tetragonal ordered Hf$_{0.25}$Zr$_{0.5}$Ti$_{0.25}$N [P4/mmm] was studied in DFT (PBEsol), where its frequency of the lowest Γ-point optical mode (negative values denote imaginary frequencies) equals 165.9 cm^-1, its ρ$_{ph}$(300 K) in the ab plane equals 17.02 μΩ-cm, its ρ$_{ph}$(300 K) along c equals 16.97 μΩ-cm, its electron-phonon coupling strength λ equals 0.823 and its electronic mean free path ℓ at room temperature equals 4.026 nm.
Ti2NbRu3 [P4/mmm] was studied in DFT (PBEsol), where its formation energy equals -0.57 eV atom⁻¹.
ZrMoN2 [P-6m2] was studied in DFT (PBEsol), where its frequency of the lowest Γ-point optical mode (negative values denote imaginary frequencies) equals 135.9 cm^-1, its ρ$_{ph}$(300 K) along c equals 96.21 μΩ-cm and its electronic mean free path ℓ at room temperature equals 1.965 nm.
B2 ruthenium monosilicide ([110] axis strained uniaxially by +1.5%) was studied in DFT (PBEsol) (remark: without LO-TO splitting), where its ω$_{max}$(Γ) equals 262 cm^-1.